{"compound": "La₂Rh₃Sn₅", "space_group": "#36", "method": "r2SCAN", "tin 5s occupation number per atom": 1.4, "mean energy of the filled tin 5s states measured from the Fermi level [eV]": -7.50, "tin 5p occupation number per atom": 2.5, "mean energy of the filled tin 5p states measured from the Fermi level [eV]": -2.94}
{"compound": "Sc₃RhGa₃Si₂", "space_group": "#189", "method": "r2SCAN", "scandium 3d occupation number per atom": 1.9, "mean energy of the filled scandium 3d states measured from the Fermi level [eV]": -2.43, "rhodium 4d occupation number per atom": 8.4, "mean energy of the filled rhodium 4d states measured from the Fermi level [eV]": -3.08, "gallium 4s occupation number per atom": 1.0, "mean energy of the filled gallium 4s states measured from the Fermi level [eV]": -7.59}
{"compound": "Rb3Ce2ScS6", "space_group": "C2/m", "method": "r2SCAN+rVV10", "sulfur 3p occupation number per atom": 4.9, "centre of gravity of the occupied S 3p states with respect to the top of the valence band [eV]": -3.21}
{"compound": "YbPdSn₂", "space_group": "#63", "method": "r2SCAN", "tin 5s occupation number per atom": 1.3, "mean energy of the filled tin 5s states measured from the Fermi level [eV]": -7.62, "tin 5p occupation number per atom": 2.6, "mean energy of the filled tin 5p states measured from the Fermi level [eV]": -3.19}
{"compound": "La₆ZnSe₅", "space_group": "#12", "method": "r2SCAN+rVV10", "selenium 4p occupation number per atom": 4.5, "mean energy of the filled selenium 4p states measured from the Fermi level [eV]": -4.25}
{"compound": "Sr₃RhRu₂O₉", "space_group": "#164", "method": "r2SCAN", "rhodium 4d occupation number per atom": 7.1, "mean energy of the filled rhodium 4d states measured from the Fermi level [eV]": -3.64, "ruthenium 4d occupation number per atom": 5.8, "mean energy of the filled ruthenium 4d states measured from the Fermi level [eV]": -4.80, "oxygen 2p occupation number per atom": 5.0, "mean energy of the filled oxygen 2p states measured from the Fermi level [eV]": -4.37}
{"compound": "TaNiTe₂", "space_group": "#14", "method": "r2SCAN+rVV10", "tellurium 5p occupation number per atom": 4.2, "mean energy of the filled tellurium 5p states measured from the Fermi level [eV]": -3.77}
{"compound": "K₄V(CN)₆", "space_group": "#14", "method": "r2SCAN", "nitrogen 2p occupation number per atom": 3.7, "centre of gravity of the occupied N 2p states with respect to the top of the valence band [eV]": -4.23}
{"compound": "SrCaCoO4", "space_group": "P-1", "method": "r2SCAN+U", "cobalt 3d occupation number per atom": 6.7, "centre of gravity of the occupied Co 3d states with respect to the top of the valence band [eV]": -5.03, "oxygen 2p occupation number per atom": 5.1, "centre of gravity of the occupied O 2p states with respect to the top of the valence band [eV]": -1.99}
{"compound": "Ra₃CdGe₂O₈", "space_group": "#164", "method": "r2SCAN", "oxygen 2p occupation number per atom": 5.2, "centre of gravity of the occupied O 2p states with respect to the top of the valence band [eV]": -1.45}
{"compound": "RbBiClF₃", "space_group": "#12", "method": "r2SCAN", "chlorine 3p occupation number per atom": 5.6, "centre of gravity of the occupied Cl 3p states with respect to the top of the valence band [eV]": -0.74, "fluorine 2p occupation number per atom": 5.7, "centre of gravity of the occupied F 2p states with respect to the top of the valence band [eV]": -2.78}
{"compound": "Rb₄TlNp₃Se₈", "space_group": "#166", "method": "r2SCAN+rVV10", "neptunium 5f occupation number per atom": 4.1, "mean energy of the filled neptunium 5f states measured from the Fermi level [eV]": -0.88, "selenium 4p occupation number per atom": 4.7, "mean energy of the filled selenium 4p states measured from the Fermi level [eV]": -2.35}